Simulation summary

La2AuSb4 (P-4m2) by GGA-PBEsol -> volume 28.0 Å³/atom
barium trititanate (P2<sub>1</sub>/m, No. 11), H interstitial defect (H<sub>i</sub>) by r2SCAN, against HSE06's band edges -> defect's donor level, below the conduction-band bottom 0.39 eV, defect's deepest level, from the nearer band edge 0.39 eV, formation energy of interstitial H⁺ at the valence-band top, from H2 gas -2.25 eV
Ni<sub>3</sub>Sn<sub>2</sub>Sb (Immm, No. 71), (001) face by the study of adsorption in HSE06+D4 (starting from r2SCAN's structures) (remark: on one of two sides that nearly tie) -> adsorption energy of H by HSE06+D4 -0.30 eV, adsorption energy of H less that of S by HSE06+D4 1.04 eV
Mg<sub>2</sub>Si<sub>5</sub>N<sub>8</sub> (Cc, No. 9) by HSE -> net moment 0.00 μB/atom
Zr2N2Po (P-3m1) by r2SCAN+rVV10 -> density 8.06 g/cm³, energy above competing phases 64 meV/atom, cohesive energy 6.37 eV/atom, states at Fermi level 0.17 per eV per atom
Sr<sub>4</sub>Ga<sub>2</sub>O<sub>6</sub>Te (I4/mmm, No. 139) by r2SCAN+rVV10 -> density 5.71 g/cm³, energy above competing phases -2 meV/atom, cohesive energy 5.19 eV/atom
BeGeO<sub>3</sub> (R-3c, No. 167), (01-12) face by r²SCAN -> surface energy 1.18 J/m2
CaMg<sub>2</sub>Zr<sub>3</sub>N<sub>6</sub> (P-3m1, No. 164) by r²SCAN -> shear modulus 131 GPa, Young's modulus 318 GPa
SrBi<sub>7</sub>V<sub>8</sub>O<sub>32</sub> (P1, No. 1) by HSE -> theoretical band gap 1.15 eV
Na8HfGe4Se12 (P2) by HSE -> theoretical band gap with spin-orbit coupling 2.29 eV
Pb<sub>3</sub>V<sub>2</sub>O<sub>9</sub> (P2<sub>1</sub>/m, No. 11) by r2SCAN+U -> energy of formation -1.84 eV/atom
Na<sub>2</sub>ReN<sub>3</sub> (Cmc2<sub>1</sub>, No. 36) by HSE -> theoretical band gap 2.70 eV
Rb<sub>2</sub>Ba<sub>3</sub>Si<sub>4</sub>Te<sub>4</sub>O<sub>24</sub> (R-3, No. 148) by r2SCAN+rVV10 -> shear modulus 54 GPa, Young's modulus 139 GPa
Zn12TiS13 (I-4) by HSE -> theoretical band gap 1.66 eV
KMnO₂ (Cmcm) by GGA-PBEsol -> largest atomic moment 2.67 μB, magnetisation 0.00 T, lead of parallel spins over the best other order -240 meV per magnetic atom
Zr<sub>2</sub>O<sub>2</sub>SeS (P4mm, No. 99) by r2SCAN+rVV10 -> bulk modulus 168 GPa